Calculated properties

Cs$_3$Ge$_2$Br$_5$Cl$_2$ in No. 139
functional: r²SCAN+rVV10
electron effective mass m$_n$* (density of states): 0.87 m0
effective density of states for electrons at T = 300 K: 2e+19 cm^-3
energy separation to the next conduction band: 0.00 eV
m$_h$*: 0.14 m0
valence-band density-of-states effective mass: 0.42 m0
valence band effective density of states N$_v$ at 300 K: 6.7e+18 cm^-3

RbTlPuSe3 in P21/m
functional: r²SCAN+rVV10
unsigned on-site spin magnetic moment (Pu, w/ SOC): 4.00 μ_B